Calculated properties

| formula | case | functional | remark | summed spin population Σρ(Cl) [electrons] | summed spin population Σρ(O) [electrons] | summed spin population Σρ(Y) [electrons] | summed spin population Σρ(Zr) [electrons] |
|---|---|---|---|---|---|---|---|
| baddeleyite (zirconium oxide) | chlorine-yttrium pair ($\mathrm{Cl_{O}}$–$\mathrm{Y_{Zr}}$), q = +1, S = 1/2, 3-fold coordinated O site with a mean Zr–O distance of 2.09 Å, approximate C1 symmetry | r2SCAN on HSE06 geometries | this charge is never the stable one | 0.15 | 0.87 | 0.00 | -0.01 |